Simulation summary

## Y₂CoNiIn₄ (Amm2)
optB88-vdW results
remark: doubtful: it includes the strain energy of another functional's geometry
YNiIn₂–YCoIn₂ mixing energy (Cmcm endmembers as reference): -0.881 meV atom⁻¹